We ran r2SCAN+D4 on AlSbBr5 [P-1] and found that its highest zero-field quadrupole resonance frequency of antimony-121 is 166.0 MHz.